DFT results

With r2SCAN+rVV10, we obtain for P63/mmc Mg(0001) on Fm-3m Co2MnGa(111) an ideal work of separation (W_sep) of 3.02 J/m², a shortest interfacial contact distance of 2.50 Å and a work function difference (Mg minus Co2MnGa) of -0.408 eV.
With r2SCAN+rVV10, we obtain for hexagonal Zr (0001)/cubic CaS (100) (remark: this method failed a lab check: work of separation) an ideal work of separation (W_sep) of 1.17 J/m².